DFT results

[PBEsol] Zr2Ti4CuAgN2 in I4/mmm (remark: doubtful: the cell and its end members may not have kept one structure): ΔE_mix vs. P4/mmm ZrTi2AgN and P4/mmm ZrTi2CuN = 4.063 meV/atom